First-principles data

aqueous cleavage of the Ge-S bond of Ge(OH)3-SGeH3 (a cluster model of sulfur-passivated germanium) by HF2⁻, 1 M etchant, 3 more waters treated explicitly, associative channel; PBE0-D3(BJ)/SMD//B3LYP-D4 (remark: this method missed its lab check); Gibbs energy of the reactant complex relative to the separated reactants (25 °C) 4.1 kJ/mol; Gibbs energy of the first transition state relative to the separated reactants (Ge-F forms, 25 °C) 41.3 kJ/mol; Gibbs energy of the intermediate relative to the separated reactants (adduct, 25 °C) 25.5 kJ/mol; Gibbs energy of the second transition state relative to the separated reactants (Ge-S breaks, 25 °C) 57.8 kJ/mol; Gibbs energy of the product complex relative to the separated reactants (25 °C) 20.8 kJ/mol
ZrO2 in the polar orthorhombic Pca2_1 phase, (001) film, equibiaxial strain 0%, single domain, long axis labelled 1, polarization axis labelled 3 with its sense taken from the fluorite parent; r2SCAN meta-GGA (remark: not checked against measurements); piezoelectric constant e33 -1.49 C/m²; piezoelectric constant e31 -1.94 C/m²; piezoelectric constant e32 -1.91 C/m²; piezoelectric constant e15 -0.31 C/m²; piezoelectric constant e24 0.74 C/m²
BCl3 adsorbate on Rh(211); detailed balance with unit sticking on optB88-vdW//rev-vdW-DF2 (remark: the same calculation in rev-vdW-DF2 missed its lab check on binding energies); log10 of the desorption rate constant in s⁻¹ (200 °C) -1.6; log10 of the desorption rate constant in s⁻¹ (300 °C) 1.4; log10 of the desorption rate constant in s⁻¹ (400 °C) 3.6
the (31-44) twin boundary in hcp Ru; LAK + Landauer transport (remark: the same calculation in r2SCAN missed its lab check); specific resistance 0.610 fΩ m²; mean electron reflection probability 50.4 %; Landauer conductance per area 0.8260 ×10¹⁵ S/m²